Formula  Case  Method  Remark  E_pen through the adlayer (relative to the gas phase) [eV]
Ni(CO)₄ at Ni-terminated Ni₂Si(100) (δ phase, b < a < c axis convention) precovered by 5.7 CH₃ per nm²  surface cell area 1.05 nm²  r2SCAN+rVV10//rev-vdW-DF2  a rough estimate, and no saddle; the path's top lies elsewhere  0.05
SiH₂Cl₂ on the Si-terminated (111) facet of TiSi₂ (C54 structure) after preadsorption of 4.4 CH₃CH(CH₃)O per nm²  surface cell area 1.36 nm²  r2SCAN+rVV10//rev-vdW-DF2  the search may have missed a lower arrangement of the layer; a rough estimate, and no saddle  1.14
Si3H8 adsorbed on Si-terminated Mo3Si(110) precovered with 5.9 I per nm²  1.35 nm² cell  rev-vdW-DF2  a rough estimate, and no saddle  0.75
Al(C2H5)3 adsorbed on Al-terminated θ-CuAl2(001) precovered with 3.3 (Cp) per nm²  surface cell area 1.83 nm²  RPBE//rev-vdW-DF2  a rough estimate, and no saddle; the path's top lies elsewhere  3.72